Calculated properties

According to r²SCAN, Lu2RhIr [Fm-3m] has a magnetic moment of 0.0 μ_B/atom. At the r²SCAN level, BeP2Zr2 [P6_3/mmc] shows a formation energy from the elements of -1.1 eV/atom. At the Boltzmann equation in PBEsol level, IrNaS2 [R-3m] (temperature: 300) shows a mean κ_L at room temperature (BTE, PBEsol) of 10.45 W m-1 K-1, a lowest directional κ_L at room temperature from the PBEsol phonon Boltzmann transport equation of 1.76 W m-1 K-1, a κ_L,max/κ_L,min at room temperature from the PBEsol phonon BTE of 8.42, a mean frequency-normalised phonon broadening at room temperature from Boltzmann transport with the PBEsol functional of 2.0 % and a ratio of off-diagonal to total phonon thermal conductivity at room temperature in a PBEsol BTE calculation of 1 %. At the r²SCAN level, Hf3NaP4 [R-3m] shows a cell volume per atom of 20 Å3/atom. According to r²SCAN+rVV10, Ca2AgO3 [Immm] has a minimum plasma frequency over polarization directions of 0.22 eV, a total solar absorptance of a smooth, flat surface of 66 %, a LSPR quality factor −ε′/ε″ (λ = 633 nm) of 0.00 and a R at 633 nm of 39 %. According to r²SCAN+rVV10, for the best-conducting or the mean polarisation, BrTe4Tl2 [Cmmm] has a lowest plasmon energy for the electric field along the most conductive direction or averaged over directions of 3.84 eV. According to PBEsol with the coupling to phonons, B2MoW [Amm2] has a linear specific heat coefficient of 6.46 mJ/(mol K²). According to rev-vdW-DF2, Br5Hf2Se [Amm2] has a formation energy from the elements of -1.3 eV/atom. At the r²SCAN, of the electrons alone, at long wavelengths level, AlO4V [C2/m] shows a real part of the refractive index of 2.171 and a n_max − n_min of 0.301. At the G0W0 with spin-orbit coupling level, BrHSr [P4/nmm] shows a calculated bandgap energy of 6.1 eV. According to r²SCAN, YbNiH3 [Pm-3m] has a room-temperature resistivity of 5 micro-ohm cm. According to r²SCAN, F2OPb2 [P-4m2] has a magnetic moment of 0.0 μ_B/atom.